First-principles data

Q: What does r2SCAN+D3(BJ) give for a nanosheet of ZrSHBr (#160) (1L)?
A: The thickness between the outermost atoms is 3.526 Å and the lattice parameter a is 3.553 Å.